First-principles data

## Ge–Ge scission by NH$_{3}$ in aqueous media (germanium modeled as the Ge(GeH$_{3}$)(OH)$_{2}$–GeH$_{3}$ cluster), reactants plus 3 explicit H2O, etchant conc. 1 M, direct non-adduct route
PBE0-D3(BJ)/SMD//B3LYP-D4 results
remark: this method missed its lab check; ωB97M-V's barriers for Ge and SiGe are far above those from measured etch rates
activation free energy at 25 °C (largest rise from the reactants or any earlier minimum): 122.7 kJ mol⁻¹
log₁₀(k$_{TST}$/s⁻¹) per bond (25 °C, [etchant] = 1 M): -8.7

## neutral Si–N hydrolysis of Si(NH$_{2}$)$_{2}$(OH)-NH$_{2}$ (Si3N4 cluster model) in water, associative reaction in pure water with 3 more waters included explicitly, alternative to the lowest route found
ωB97M-V/C-PCM//B3LYP-D4 results
remark: this method missed its lab check; ωB97M-V's Si-N barriers are far below those from measured etch rates
activation free energy at 25 °C (largest rise from the reactants or any earlier minimum): 71.8 kJ mol⁻¹

## neutral Si–N hydrolysis of Si(NH$_{2}$)F$_{2}$-NH$_{2}$ (Si3N4 cluster model) in water, in neat water with 3 additional explicit waters, associative route
ωB97M-V/SMD//B3LYP-D4 results
remark: this method missed its lab check; ωB97M-V's Si-N barriers are far below those from measured etch rates
activation free energy at 25 °C (largest rise from the reactants or any earlier minimum): 41.2 kJ mol⁻¹
log10 of the Eyring rate constant per bond (s⁻¹) in pure water at 25 °C: 5.6

## Si-O scission by HF with HOAc (aqueous, SiO$_{2}$ modeled as the cluster Si(OH)F$_{2}$-OSiH$_{3}$), microsolvated by 3 additional H2O, c(preassociated etchant) = 1 mol/L, associative path
LC-ωPBE-D3(BJ)/SMD//B3LYP-D4 results
remark: this method missed its lab check
activation free energy at 25 °C (largest rise from the reactants or any earlier minimum): 38.2 kJ mol⁻¹
log₁₀(k$_{TST}$/s⁻¹) per bond (25 °C, [preassociated etchant] = 1 M): 6.1

## the aqueous cleavage of the Ge-O bond of GeCl2(OH)-OGeH3 (a cluster model of GeO2) by water, 3 further explicit waters, in pure water, associative path
ωB97M-V/C-PCM//B3LYP-D4 results
remark: this method missed its lab check
activation free energy at 25 °C (largest rise from the reactants or any earlier minimum): 29.4 kJ mol⁻¹
log10 of the Eyring rate constant per bond (s⁻¹) in pure water at 25 °C: 7.6

## Si-Si bond cleavage in Si(OH)$_{3}$-SiH$_{3}$ (a cluster model of silicon) by HF in aqueous solution, 1 further explicit water, etchant at 1 mol/L, associative path
ωB97M-V/SMD//B3LYP-D4 results
remark: this method missed its lab check
activation free energy at 25 °C (largest rise from the reactants or any earlier minimum): 95.3 kJ mol⁻¹
log₁₀(k$_{TST}$/s⁻¹) per bond (25 °C, [etchant] = 1 M): -3.9
log10 of the dilute-limit bimolecular TST rate constant per bond in M⁻¹ s⁻¹ at 25 °C: -3.9

## P-O cleavage in PO(OH)$_{2}$-OSi(OH)$_{3}$ (cluster model of PSG, etchant: OH⁻, solvent: water), reactants plus 3 explicit H2O, etchant conc. 1 M, direct non-adduct route
ωB97M-V/SMD//B3LYP-D4 results
remark: this method missed its lab check
activation free energy at 25 °C (largest rise from the reactants or any earlier minimum): 125.9 kJ mol⁻¹
log₁₀(k$_{TST}$/s⁻¹) per bond (25 °C, [etchant] = 1 M): -9.3
log10 of the dilute-limit bimolecular TST rate constant per bond in M⁻¹ s⁻¹ at 25 °C: 7.3

## aqueous cleavage of the Si-O bond of Si(OH)2-O in the ring Si(OH)2O(Si(OH)2O) (a cluster model of strained SiO2) by H3PO4, plus 3 explicit H2O, etchant conc. 1 M, proceeding associatively on a path other than the lowest found
r2SCAN-D4/SMD//B3LYP-D4 results
remark: this method missed its lab check; a structure keeps a stray imaginary mode
activation free energy at 25 °C (largest rise from the reactants or any earlier minimum): 17.6 kJ mol⁻¹

## aqueous cleavage of the Si-Si bond of SiH-Si at a corner of a ten-atom cage cut from silicon and capped with H, as on a (111) face (a cluster model of silicon) by F⁻, plus 3 explicit H2O, etchant conc. 1 M, proceeding associatively on a path other than the lowest found
ωB97M-V/SMD//B3LYP-D4 results
remark: this method missed its lab check; rough, as a constrained structure stands in for a saddle
activation free energy at 25 °C (largest rise from the reactants or any earlier minimum): 108.4 kJ mol⁻¹

## cleavage of the Ge–Si bond by aqueous HF$_{2}$⁻ in the GeH(SiH$_{3}$)(OH)-SiH$_{3}$ cluster model of SiGe, 3 extra explicit H2O, [etchant] = 1 M, direct, adduct-free alternative to the lowest pathway found
r2SCAN-D4/SMD//B3LYP-D4 results
remark: this method missed its lab check; ωB97M-V's barriers for Ge and SiGe are far above those from measured etch rates
activation free energy at 25 °C (largest rise from the reactants or any earlier minimum): 140.8 kJ mol⁻¹

## cleavage of the Ge–O bond by HCl in water for the Ge(OH)$_{3}$-OSi(OH)$_{3}$ cluster model of oxidized SiGe, microsolvated by 3 additional H2O, c(preassociated etchant) = 1 mol/L, associative path
r2SCAN-D4/SMD//B3LYP-D4 results
remark: this method missed its lab check
activation free energy at 25 °C (largest rise from the reactants or any earlier minimum): 29.0 kJ mol⁻¹
log₁₀(k$_{TST}$/s⁻¹) per bond (25 °C, [preassociated etchant] = 1 M): 7.7

## acid hydrolysis of the Si–C bond in the low-k organosilicate cluster model SiF$_{3}$-CH$_{3}$ by aqueous H$_{3}$O⁺, with 2 extra explicit water molecules and 1 M etchant, via an associative route
PBE0-D3(BJ)/SMD//B3LYP-D4 results
remark: this method missed its lab check; probably too high, as the hydronium must stay beside the bond
activation free energy at 25 °C (largest rise from the reactants or any earlier minimum): 181.2 kJ mol⁻¹
log₁₀(k$_{TST}$/s⁻¹) per bond (25 °C, [etchant] = 1 M): -19.0